DFT results

[GGA-PBEsol] Cs₂PtTe₂ (space group Immm): theoretical Eg^dir = 1.430 eV
[AM05] Na₃PSe₄ (space group Pmn2₁): mean atomic volume = 30 Å^3/atom
[LDA] CoCuSn6 (space group R-3): ΔHf = 0.1 eV/atom
[optPBE-vdW] Zr6IrSe2 (space group P-62m): theoretical E_gap = 0.0 eV